Calculated properties

formula, system, method, remark, result
Ta replacing Al at the (101)[010] STGB in θ-CuAl2, "one Al atom replaced by solute per 0.92 nm² of GB, 3.5 Å from the boundary plane", r2SCAN, not checked against measurements; a lower structure of the clean boundary exists, "bulk-to-segregation-site energy difference for the solute, substitutional in bulk CuAl2 as reference (negative = exothermic segregation) 0.23 eV"
an isolated pair of neutral H and Cr atoms, "lowest electronic state found, relative to the separate atoms", scalar-relativistic ωB97M-V, not checked against measurements, E_int at R = 0.6 Å 36.76 eV; E_int at R = 0.7 Å 21.63 eV; E_int at R = 0.8 Å 12.81 eV; E_int at R = 0.9 Å 7.288 eV; E_int at R = 1 Å 3.678 eV; E_int at R = 1.1 Å 1.288 eV